{"compound": "Heusler Ru₂MnGa", "system": "(110)-oriented surface, Ru₂MnGa-terminated, with Ru₂MnGa beneath", "method": "DFT (r2SCAN)", "Δz of surface Ru (positive away from the slab center) [Å]": -0.10, "Δz of surface Ga (positive away from the slab center) [Å]": 0.13, "Δz of surface Mn (positive away from the slab center) [Å]": 0.03}